formula  symmetry  case  theory  result
Ga2CO  P3m1  (11-20) surface, 10.0 Å film  GGA-PBE  average nearest-neighbour interatomic distance 1.946 angstrom; height difference between the highest and lowest nuclei in the film 8.711 angstrom; shortest interatomic contact 1.905 angstrom
As  Cmce  sheet, 5 layers  r2SCAN+D3(BJ)  average nearest-neighbour interatomic distance 2.470 angstrom; vertical distance between the top and bottom atoms 24.53 angstrom; mean interlayer spacing ⟨d⟩ 5.537 angstrom